* m-zirconia, (Si_{Zr}–F_{O}) defect complex, charge 0, spin 1/2, on the O site with 4 Zr at a mean 2.21 Å, about C1 symmetry, nucleus: F with 3 Zr at 2.21 to 2.33 Å and 1 O at 2.48 Å, part of the defect, 2.76 Å from the atom with the most spin: DD-PBE0 on HSE06 geometries (remark: this charge is never the stable one) isotropic ¹⁹F hyperfine coupling constant 282 MHz, ¹⁹F axial hyperfine parameter (A∥ − a_iso)/2 31.7 MHz, spin density integrated over the atom's Voronoi cell 0.050 electrons
* ordered Hf0.5Zr0.5O2 in Pc, (Sc_{Hf}–F_{O}) defect complex, polar orthorhombic phase, Hf and Zr in alternate (001) planes, charge +1, spin 1/2, on the O site with 2 Hf and 1 Zr at a mean 2.11 Å, about C1 symmetry, nucleus: F with 1 Sc at 2.15 Å, 1 Hf at 2.26 Å and 1 Zr at 2.27 Å, part of the defect, 2.95 Å from the atom with the most spin: r2SCAN on HSE06 geometries (remark: a lower, rearranged state exists; in a test radical the isotropic part was over 25% off the all-electron value) isotropic ¹⁹F hyperfine coupling constant -2.61 MHz, ¹⁹F axial hyperfine parameter (A∥ − a_iso)/2 1.45 MHz
* m-hafnium oxide, (Y_{Hf}–F_{O}) defect complex, charge -1, spin 1/2, on the O site with 3 Hf at a mean 2.08 Å, about C1 symmetry, nucleus: F with 2 Hf at 2.16 to 2.22 Å, 1 Y at 2.24 Å and 1 O at 2.47 Å, part of the defect, 2.16 Å from the atom with the most spin: HSE06 (remark: in a test radical the isotropic part was over 25% off the all-electron value) isotropic ¹⁹F hyperfine coupling constant 12.5 MHz, ¹⁹F axial hyperfine parameter (A∥ − a_iso)/2 6.06 MHz
* 4H-silicon carbide in P63mc, (F_{i}–Mg_{Si}) defect complex, 4H polytype, charge +1, spin 1, on the quasi-cubic site of Si, about Cs symmetry, nucleus: F with 1 C at 1.45 Å and 1 Mg at 1.78 Å, part of the defect, 2.53 Å from the atom with the most spin: PBEsol on HSE06 geometries (remark: in a test radical the isotropic part was over 25% off the all-electron value) isotropic ¹⁹F hyperfine coupling constant 19.3 MHz, ¹⁹F axial hyperfine parameter (A∥ − a_iso)/2 21.7 MHz
* periclase (magnesium oxide), (F_{O}–B_{Mg}) defect complex, charge +1, spin 1/2, about Cs symmetry, nucleus: F with 5 Mg at 2.00 to 2.20 Å, part of the defect, 2.75 Å from the atom with the most spin: PBEsol on HSE06 geometries (remark: in a test radical the isotropic part was over 25% off the all-electron value) isotropic ¹⁹F hyperfine coupling constant 460 MHz, ¹⁹F axial hyperfine parameter (A∥ − a_iso)/2 25.2 MHz
* θ-Al2O3 in C2/m, F on O's site next to interstitial H, charge -1, spin 1/2, on the O site with 3 Al at a mean 1.83 Å, about C1 symmetry, nucleus: F with 3 Al at 1.88 to 2.02 Å and 1 H at 2.05 Å, part of the defect, 1.93 Å from the atom with the most spin: PBEsol on HSE06 geometries (remark: this charge is never the stable one; in a test radical the isotropic part was over 25% off the all-electron value) isotropic ¹⁹F hyperfine coupling constant 846 MHz, ¹⁹F axial hyperfine parameter (A∥ − a_iso)/2 41.5 MHz
* bixbyite indium oxide, (F_{i}–Mg_{In}) defect complex, charge -1, spin 1/2, on the In site with 6 O at a mean 2.18 Å, about C1 symmetry, nucleus: F with 2 In at 2.13 to 2.16 Å and 1 O at 2.33 Å, part of the defect, 2.33 Å from the atom with the most spin: DD-PBE0 on HSE06 geometries (remark: a lower, rearranged state exists) isotropic ¹⁹F hyperfine coupling constant 107 MHz, ¹⁹F axial hyperfine parameter (A∥ − a_iso)/2 104 MHz, spin density integrated over the atom's Voronoi cell 0.050 electrons
* zircon-type ZrSiO4, (V_{Si}–F_{O}) defect complex, charge 0, spin 1/2, about Cs symmetry, nucleus: F with 2 Zr at 2.04 to 2.24 Å, part of the defect, 2.65 Å from the atom with the most spin: r2SCAN on HSE06 geometries (remark: in a test radical the isotropic part was over 25% off the all-electron value) isotropic ¹⁹F hyperfine coupling constant -7.10 MHz, ¹⁹F axial hyperfine parameter (A∥ − a_iso)/2 1.85 MHz
* alpha-quartz GeO2 in P3121, F on O's site next to Y on Ge's site, charge +1, spin 1/2, about C1 symmetry, nucleus: F with 1 Ge at 1.82 Å and 1 Y at 2.19 Å, part of the defect, 2.94 Å from the atom with the most spin: HSE06 (remark: in a test radical the isotropic part was over 25% off the all-electron value) isotropic ¹⁹F hyperfine coupling constant -4.28 MHz, ¹⁹F axial hyperfine parameter (A∥ − a_iso)/2 2.17 MHz